Calculated properties

a near-interface Si vacancy in Si₂N₂O/Si(001) (2.1 Å into the Si from interface 2, at a site bonded to 4 Si) was studied in HSE (remark: one site in one model; this method missed its lab check), where its ε_vert(+1→0) − E_V(Si) equals 0.62 eV, its structural relaxation energy after vertical charging, q = +1 to q = 0 equals 0.44 eV and its mass-weighted atomic displacement on charge capture or emission, ΔQ (+1/0) equals 5.4 amu^½ Å. A substitutional Hf impurity at the La site adjacent to a La vacancy defect in hexagonal La₂O₃ in P3̄m1 (charge -3, spin 1/2, about C1 symmetry, nucleus: La with 7 O at 2.32 to 2.76 Å, 6.77 Å from the atom with the most spin) was studied in HSE (remark: not fully relaxed; probably depends on the cell's size; the isotropic part lacks core polarization), where its principal ¹³⁹La hyperfine coupling of smallest magnitude equals 21.1 MHz, its lanthanum-139 principal hyperfine constant A_2 (second largest in magnitude) equals 22.0 MHz and its eigenvalue of the ¹³⁹La hyperfine interaction tensor with the largest absolute value equals 22.4 MHz. Within G0W0@ωB97X-D3(BJ)//ωB97X-D3(BJ), gaseous Hf(EtCp) (name: (ethylcyclopentadienyl)hafnium) (remark: not checked against measurements) is found to have an ionization energy of occupied level 13, counted from the highest, degenerate levels grouped of 16.9 eV, an ionization energy of occupied level 14, counted from the highest, degenerate levels grouped of 17.8 eV, an ionization energy of occupied level 15, counted from the highest, degenerate levels grouped of 18.2 eV, an ionization energy of occupied level 16, counted from the highest, degenerate levels grouped of 20.6 eV, an ionization energy of occupied level 17, counted from the highest, degenerate levels grouped of 22.6 eV and an ionization energy of occupied level 18, counted from the highest, degenerate levels grouped of 24.9 eV. A substitutional Sn impurity at the Ga site adjacent to H at an interstitial site in wurtzite GaN in P6₃mc (net spin 0 μB at charge +2 and 1 μB at charge +1, in a metastable form at charge +2) was studied in HSE (remark: one charge is never the lowest (negative U); the pair isn't bound at some charges; such values missed their lab check), where its relaxation energy in charge state +2, from the equilibrium geometry of charge state +1 equals 1.39 eV. The band of the O-H stretch of weakly hydrogen-bonded OH bonded to Si (one mode per cell) at the reacting site after the step O-Mo(NMe2)3* → O-MoH(NMe2)2* + MeN=CH2 (earlier: Mo(NMe2)4 binds at O-H and loses NMe2 as HNMe2) on α-cristobalite SiO₂(101) surface with 4.9 single silanol groups per nm² (1.6 nm² cell) was studied in GGA-PBEsol (remark: such values missed their lab check in r2SCAN+rVV10; the product may have lower forms), where its harm. freq. equals 3012 cm-1. A Ti substitutional in cubic Ag in Fm3̄m was studied in r²SCAN, where its QTAIM atomic charge q(Ti) equals 1.33 e, its magnetic moment on the Ti atom equals 1.41 Bohr magnetons and its shortest titanium-silver distance equals 2.90 Å. Within GGA-PBEsol, the band of the torsion of OH bonded to Hf (mixed with the motion of the slab's own bonds; one mode per cell) at the reacting site before the step O-H* + MoOCl4 → O-MoOCl3* + HCl on hydroxylated monoclinic HfO₂(1̄11) slab carrying 2.3 bridging and 2.3 terminal OH groups per square nanometer (1.3 nm² cell) (remark: not checked against measurements; other bonds also changed, which the equation doesn't show; less sure, as it couples to atoms that were held) is found to have an out-of-plane IR intensity per cell of 29 km/mol. Within HSE, interstitial H near the interface of SiO2 on the polar faces of GaN (4.8 Å into the GaN from interface 2, the N face, (000-1), of GaN against SiO2, bonded to 1 N at charge +1, bonded to 3 Ga at charge -1) (remark: one site in one model; a metastable level; this method missed its lab check) is found to have a thermodynamic charge transition level ε(0/-1) referenced to the GaN valence band maximum of 1.98 eV, an E_CBM(GaN) − ε(0/-1) of 1.23 eV, a (0/-1) charge transition level above the VBM of amorphous SiO₂ of 3.05 eV and an E_C − E_t (0/-1, a-SiO₂) of 4.42 eV. A surface O atom (bonded to Zr, and to Zr of the adsorbate; accepting an H bond from O; 0.4 Å above the adsorbate-free surface's top heavy atom) beside the adsorbed product of the step O-Zr(C5H5)(NMe2)2* → O-ZrH(C5H5)(NMe2)* + MeN=CH2 (earlier: ZrCp(NMe2)3 binds at O-H and loses NMe2 as HNMe2) on hydroxylated monoclinic ZrO2(-111), with 4.5 bridging OH per nm² (coverage 0.75 per nm²) was studied in r2SCAN+rVV10 (remark: the product may have lower forms), where its bond length d(O-Zr) equals 2.04 Å, its O–Zr bond length to the adsorbate equals 1.93 Å and its d(H···A) of the H-bond accepted from O equals 2.20 Å. Within HSE, a substitutional Hf impurity at the Al site adjacent to a substitutional Hf impurity at the Al site in wurtzite AlN in P6₃mc (charge 0, spin 1, about Cs symmetry, nucleus: Al with 4 N at 1.88 to 1.91 Å, 3.04 Å from the atom with the most spin) (remark: the ground state is unsure) is found to have a ²⁷Al quadrupolar coupling constant of 2.95 MHz, a quadrupolar asymmetry parameter η_Q of 0.19, a Voronoi spin population of the atom of 0.086 electrons, a s-orbital spin population in the atom's PAW sphere of 0.001 electrons, a spin-up minus spin-down p occupation in the atom's PAW sphere of 0.006 electrons and a d-orbital spin population in the atom's PAW sphere of 0.009 electrons. Within one-shot HSE06 on r2SCAN+rVV10 orbitals and geometries, an unsupported 6-cation-layer Hf₀.₅Zr₀.₅O₂ (010) slab cleaved from the centrosymmetric orthorhombic Pbcn phase (indexed on a 4.9 × 5.7 × 5.2 Å cell, Hf and Zr in alternate planes, with 1 H2O taken up on each face per 26 Å² cell) (remark: not checked against measurements; it may have no barrier to the lower form; sensitive to the arrangement of H; only metastable; the k-mesh can miss a band edge) is found to have an EA (higher-vacuum-level surface) of 2.10 eV and an electron affinity of the surface with the lower vacuum level of 1.56 eV. outward diffusion of F at the Al/Ru-terminated RuAl(110) surface (the most weakly bound atom of an adsorbed layer of 5.3 F atoms/nm² (4 per cell), with the others left on the surface, from its most stable site up to 2.15 Å deep to that on the surface) was studied in rev-vdW-DF2 + harmonic transition-state theory (remark: not checked against measurements; almost no barrier, so only a formal rate), where its lg(k/s⁻¹) at 200 °C equals 12.8, its lg(k/s⁻¹) at 300 °C equals 12.8 and its lg(k/s⁻¹) at 400 °C equals 12.9. the third transition state in the aqueous cleavage of the Si-Si bond of SiF3-Si(SiH3)(GeH3)2 (a cluster model of SiGe) by OH⁻ (3 further explicit waters, etchant at 1 mol/L, associative path; at this point: H transfer) was studied in B3LYP-D4/C-PCM, where its d(Si–Si) for the bond to the leaving group equals 4.709 Å and its absolute value of the imaginary frequency equals 474 cm-1. Within r2SCAN+rVV10, Ru3 cluster on H-terminated Si(111) (one H per top Si atom) (lowest form found, including any reaction with the surface) (remark: this method missed its lab check; an atom lies within the surface; the lowest form lies wholly beneath the top layer; it reacts with the surface, and a lower structure may well be missing) is found to have a cluster binding energy per atom vs. separated adatoms on the surface (positive = bound) of 0.62 eV and a per-atom energy with the bulk metal as zero of 1.19 eV. Within LAK on r2SCAN geometries, a Ga atom (bonded to 4 O; 3.55 Å from the defect) at an O vacancy (charge 0; the missing O was bonded to 2 Ga and 1 Zn; nearest metals Ga at 1.5 Å, Ga at 1.6 Å, Zn at 3.3 Å, Ga at 3.3 Å and Ga at 3.5 Å) in gallium zinc oxide (amorphous, 2 Ga per 1 Zn) (remark: such values missed their lab check; a learned potential made the glass) is found to have a ⁷¹Ga quadrupole coupling constant (C_Q) of -10.2 MHz. The reaction Si-O + CH3OH → Si-OCH3 + H-O of one molecule with one Si-O bond in amorphous HfSiO4 (at one 1.62 Å bond picked for a low transition state, with the attacked Si bonded to 4 O, and the leaving O to 1 Si and 2 Hf at angles of 93° and 171° to the bond) was studied in PBE0-D3(BJ) on r2SCAN+rVV10 geometries (remark: a learned potential made the glass), where its calculated band gap E_g at Γ of the pristine host (no molecule present) equals 6.72 eV and its calculated supercell band gap at Γ with the unreacted molecule nearby equals 6.86 eV.